Calculated properties

IrW<sub>3</sub>O<sub>8</sub> (Immm) was studied in vdW-DF-cx, where its density of states within about 0.4 eV of the Fermi energy equals 0.489 states/eV per atom. Within r2SCAN+rVV10, VSnS<sub>4</sub> (Imma) is found to have a density of states within about 0.4 eV of the Fermi energy of 0.440 states/eV per atom, a spin polarization P close to the Fermi level of 77.13 % and a maximum spin magnetic moment on a single atom of 1.238 μB. The neutral Zr self-interstitial (Zr<sub>i</sub>) in Zr<sub>2</sub>S<sub>3</sub> (P-31c) (40-atom cell) was studied in r2SCAN meta-GGA, where its density of states within about 0.4 eV of the Fermi energy equals 0.513 states/eV per atom. A Ge atom occupying a Si lattice site (Ge<sub>Si</sub>) in SrCu<sub>3</sub>Si<sub>2</sub> (P6<sub>3</sub>/mmc) (1 in 12) was studied in HSE06 hybrid DFT, where its density of states within about 0.4 eV of the Fermi energy equals 0.337 states/eV per atom.